Simulation summary

According to PBEsol, a tetragonal PdAg$_8$(1 0 0) slab in I4/mmm (film thickness 8.6 Å) has a surface energy of 1.24 J/m².
According to rMS-RPBEl, the (100) surface of NdCo2B2 in I4/mmm (3.5 Å film) (remark: doubtful: it includes the strain energy of another functional's geometry) has a surface energy of 2.74 J/m².
At the LAK level, the (010) surface of PbHfO3 in P21/m (6.9 Å film) (remark: doubtful: it includes the strain energy of another functional's geometry) shows a surface energy of 0.82 J/m².
At the MACE-MPA-0 (machine-learned potential) level, the (110) surface of HgZnSeTe in Pmn21 (7.7 Å film) shows a surface energy of 0.28 J/m².
At the HSE06 level, the (11-20) surface of Ca4Ag2ZnGa in R-3m (10.3 Å film) (remark: doubtful: it includes the strain energy of another functional's geometry) shows a surface energy of 0.66 J/m².
At the PBEsol level, a rhombohedral HgGaSbTe(11-20) slab in R3m (film thickness 8.9 Å) shows a surface energy of 0.31 J/m².
According to r²SCAN, the (100) surface of FrAlGe in P4/nmm (10.8 Å film) has a surface energy of 0.37 J/m².
According to PBEsol, a rhombohedral Mn$_2$AuC(11-20) slab in R-3m (film thickness 5.8 Å) has a surface energy of 2.16 J/m².
According to LDA, a tetragonal CaMg$_4$Ag$_2$(0 0 1) slab in P4$_2$/mnm (film thickness 9.1 Å) (remark: doubtful: it includes the strain energy of another functional's geometry) has a surface energy of 1.03 J/m².
According to r²SCAN, a tetragonal Ag$_4$Si(0 0 1) slab in P-42$_1$c (film thickness 8.6 Å) (remark: doubtful: it includes the strain energy of another functional's geometry) has a surface energy of 1.13 J/m².
At the LDA level, a monoclinic Ga$_8$Al$_3$(1 0 0) slab in C2/m (film thickness 4.3 Å) (remark: doubtful: it includes the strain energy of another functional's geometry) shows a surface energy of 0.83 J/m².
According to r²SCAN, a scheelite-type zirconium germanate(1 0 1) slab (film thickness 13.3 Å) has a surface energy of 1.70 J/m².
At the PET-OMAD-S (machine-learned potential) level, a tetragonal La$_2$RhAl$_4$Ge$_2$(1 0 0) slab in I4/mmm (film thickness 8.5 Å) shows a surface energy of 1.15 J/m².
According to vdW-DF3-opt2, the (10-10) surface of MgZn2F6 in P-31m (4.4 Å film) (remark: doubtful: it includes the strain energy of another functional's geometry) has a surface energy of 0.82 J/m².
At the r²SCAN level, the (11-20) surface of GaAlSe3 in R3c (12.9 Å film) (remark: doubtful: it includes the strain energy of another functional's geometry) shows a surface energy of 0.26 J/m².
According to r²SCAN, an orthorhombic Ti$_2$Ni$_2$GeSi(0 1 0) slab in Pmc2$_1$ (film thickness 7.0 Å) has a surface energy of 2.42 J/m².